Computed values

Rb$_{2}$W$_{3}$O$_{9}$(SeO$_{3}$) (space group P6$_{3}$, no. 173) by r²SCAN -> bulk modulus 54 GPa
LaOI (space group P4/nmm) by r2SCAN+rVV10 -> bulk modulus 32 GPa